First-principles data

According to HSE06+SOC, Cu₂ZnGeTe₃S (space group Cm) has an undoped electrical conductivity over relaxation time along the third principal axis at room temperature of 0.00022 ×10¹⁸ per Ω m s, an undoped electrical conductivity over relaxation time along the third principal axis at 600 K of 0.034 ×10¹⁸ per Ω m s and an undoped electrical conductivity over relaxation time along the third principal axis at 900 K of 0.27 ×10¹⁸ per Ω m s.

According to r2SCAN+rVV10, BaSr₂As₄ (space group Fdd2) (T = 600 K) has a size of cubic forces relative to harmonic forces in per cent for classical thermal motion of 30, a percentage of the inverse lifetime of heat-carrying phonons due to four-phonon collisions of 9 and a coherences' conductivity κC as a percentage of total lattice thermal conductivity of 23.

At the r2SCAN+SOC level, conduction electrons in In₂O₃ (space group Pnma) (remark: The undoped crystal's own electrons and holes change the coefficient by 10 μV/K or more up to 10¹⁸ per cm³ at 900 K, and the second set's often at heavier doping and lower temperature too. Those values hang on the gap, and on giving electrons and holes the same relaxation time. r2SCAN usually makes a gap too narrow. HSE06 gives these bands a gap of 1.68 eV) shows a Seebeck coefficient S at room temperature and doping concentration 1e+18 cm⁻³ of -250 μV/K, a Seebeck coefficient S at room temperature and doping concentration 1e+19 cm⁻³ of -92 μV/K and a Seebeck coefficient S at room temperature and doping concentration 1e+20 cm⁻³ of -25 μV/K.

According to DFT (r2SCAN), AgCuAl2O4 (space group P-6m2) (remark: signs depend on the cell's orientation) has a r22 (electronic contribution) of -0.26 pm/V.

According to r2SCAN+rVV10, YInSe3 (space group P3m1) (at 600 K) has a lattice thermal conductivity along the a axis within a single 100 nm grain of 2.8 W/mK, a b-axis κph within one 100 nm crystallite of 2.8 W/mK and a grain-interior phonon thermal conductivity parallel to c at 100 nm grain size of 0.45 W/mK.

At the r2SCAN+SOC level, TlBr₂ (space group Pnna) shows an undoped electrical conductivity over relaxation time at 900 K of 0.00017 ×10¹⁸ per Ω m s.

At the DFT (r2SCAN) level, Ba₇Ti₂Nb₄O₂₁ (space group R-3m) (T = 600 K) shows a lattice thermal conductivity along the a axis within a single 100 nm grain of 1.9 W/mK, a b-axis κph within one 100 nm crystallite of 1.9 W/mK and a grain-interior phonon thermal conductivity parallel to c at 100 nm grain size of 1.4 W/mK.

At the DFT (r2SCAN) level, K₂Cr₂HAsO₁₀ (space group P3₂21) (remark: has imaginary modes; without LO-TO splitting) shows a highest optical phonon frequency at Γ of 1412 1/cm.

At the DFT (r2SCAN) level, LiInP2O7 (space group P21) shows a one-dimensional rms displacement of Li atoms at 0 K of 0.088 Å, a one-dimensional rms displacement of In atoms at 0 K of 0.034 Å, a one-dimensional rms displacement of P atoms at 0 K of 0.041 Å and a one-dimensional rms displacement of O atoms at 0 K of 0.060 Å.

According to r2SCAN+U+rVV10, TiGeO₃ (space group I4/m) has a ΔE_hull of 195 meV/atom and a density ρ of 4.09 g cm⁻³.

At the DFT (r2SCAN) level, Al₅As₃S₃ (space group Pmm2) shows a Fröhlich α (electrons) of 0.532, an electron-polaron binding energy Eb of 25 meV, a polaronic electron mass of 0.41 m0, a hole–LO-phonon Fröhlich coupling αh of 0.664, an Eb (hole polaron) of 32 meV and a hole polaron effective mass of 0.53 m0.

At the r2SCAN+rVV10 level, Bi2SnTe4 (space group R-3m) shows a ΔE_hull of 0.0 meV/atom, a cohesive energy per atom of 2.93 eV/atom, a density ρ of 7.29 g cm⁻³ and a formation energy per atom including spin-orbit coupling of -0.219 eV/atom. Measurements on it find a density of 7.49 g/cm³ (trigonal, calculated from lattice parameters) and a formation enthalpy of -170.5 kJ/mol (298 K, EMF).